Simulation summary

Compound & Symmetry & Theory & Result \\
\hline
tetragonal BiCoPt$_{5}$ & P4/mmm, No. 123 & DFT-r2SCAN & bismuth 6p occupation number per atom 3.1; normalized first moment of the occupied Bi 6p projected density of states about E$_{F}$ -4.07 eV \\
HfNbAs2Te2 & Imm2 & DFT-r2SCAN & R at λ = 450 nm 46 %; R at λ = 550 nm 44 %; R at λ = 633 nm 43 %; R at λ = 650 nm 42 % \\